With r²SCAN+rVV10, we obtain for MgBeSe2 (space group I-42d) an incompressibility of 64 GPa. Calculations on CuTaO3 (space group R-3c) with DFT-PBEsol yield an incompressibility of 237 GPa. Calculations on Ac2CdAs2P2 (space group P21) with DFT-r2SCAN yield an incompressibility of 62 GPa. With r²SCAN+rVV10, we obtain for BaAg2Se2 (space group I4/mmm) an incompressibility of 57 GPa. With DFT-r2SCAN, we obtain for Mg4TiMo3O12 (space group Cm) an incompressibility of 168 GPa. With DFT-r2SCAN, we obtain for Ta2NiPt3 (space group Pmmm) an incompressibility of 259 GPa. Calculations on Sc5GeSe5 (space group C2/m) with DFT-r2SCAN yield an incompressibility of 73 GPa. Calculations on Sr7Ga2Te8 (space group R-3m) with DFT-r2SCAN yield an incompressibility of 29 GPa. With DFT-r2SCAN, we obtain for LiBaN (space group P42/mmc) an incompressibility of 48 GPa. Calculations on Sr8CoMn7Se8O48 (space group P312) with r²SCAN+U yield an incompressibility of 118 GPa. Calculations on Ba4Te3 (space group Pm-3m) with r²SCAN+rVV10 yield an incompressibility of 26 GPa. With r²SCAN+rVV10, we obtain for Ba9Bi2S6 (space group P-31m) an incompressibility of 33 GPa. Calculations on Zr2Ni7 (space group C2/m) with DFT-r2SCAN yield an incompressibility of 197 GPa. Calculations on La4O5Te (space group P-3m1) with DFT-r2SCAN yield an incompressibility of 104 GPa. With DFT-r2SCAN, we obtain for ScZr3N (space group Pm-3m) an incompressibility of 128 GPa. With r²SCAN+U, we obtain for Mg2NiO3 (space group P63/mmc) an incompressibility of 179 GPa. Calculations on Ag2ZnNiO4 (space group C2/c) with DFT-r2SCAN yield an incompressibility of 155 GPa. Calculations on Ni2AlSn2 (space group P-3m1) with DFT-PBEsol yield an incompressibility of 107 GPa. Calculations on YZr3N4 (space group P63mc) with DFT-r2SCAN yield an incompressibility of 233 GPa. Calculations on Ni13Pd3B (space group R-3m) with DFT-r2SCAN yield an incompressibility of 201 GPa. With r²SCAN+U+rVV10, we obtain for Sr2CuO2(O2) (space group P-1) an incompressibility of 83 GPa. With r²SCAN+rVV10, we obtain for TlInTe (space group P-3m1) an incompressibility of 25 GPa. With r²SCAN+rVV10, we obtain for CdBe3Te4 (space group I-42m) an incompressibility of 56 GPa. With r²SCAN+U, we obtain for Cu3Ga2IrO6 (space group C2/m) an incompressibility of 176 GPa. Calculations on Na3Ta8N12 (space group P-31m) with DFT-r2SCAN yield an incompressibility of 195 GPa. With DFT-r2SCAN, we obtain for La2ScAlO6 (space group P21/c) an incompressibility of 178 GPa. Calculations on Cs5BaPd9Se12 (space group Cmme) with DFT-r2SCAN yield an incompressibility of 22 GPa. Calculations on Pb12Ti10NbTcO36 (space group Fmm2) with DFT-r2SCAN yield an incompressibility of 79 GPa. With r²SCAN+rVV10, we obtain for LaSi (space group Cmcm) an incompressibility of 72 GPa. With DFT-r2SCAN, we obtain for Li6Ca3MgP2N8 (space group P1) an incompressibility of 64 GPa. Calculations on Bi4Ti9O18 (space group P-1) with DFT-r2SCAN yield an incompressibility of 45 GPa. Calculations on Lu2YN3 (space group P-3m1) with DFT-r2SCAN yield an incompressibility of 180 GPa.